First-principles data

## Sc₆As₂Te₃Se (P1̄, no. 2)
DFT (LDA) results
D(E) averaged from about 0.4 eV below to about 0.4 eV above EF: 0.532 states/eV per atom